- TaRuB (Pmma, #51): DFT (r2SCAN) shear modulus 155 GPa, Young's modulus 398 GPa